## Al/Ru-terminated RuAl(110) with one Al atom 2.1 Å below the surface replaced by Zn
rev-vdW-DF2 results
z(Zn) − z(top atoms of clean surface): -2.11 Å
distance of Zn from the ideal lattice position: 0.01 Å
distance between Zn and the closest Ru atom: 2.59 Å
distance between Zn and the closest Al atom: 2.97 Å
atoms-in-molecules (AIM) charge of zinc: 0.26 e
maximum host-atom displacement Δr_max: 0.04 Å

## Zn in place of one N atom 2.1 Å below the TiN(100) surface
rev-vdW-DF2 results
z(Zn) − z(top atoms of clean surface): -1.94 Å
distance of Zn from the ideal lattice position: 0.20 Å
distance between Zn and the closest Ti atom: 2.28 Å
atoms-in-molecules (AIM) charge of zinc: -0.90 e
maximum host-atom displacement Δr_max: 0.51 Å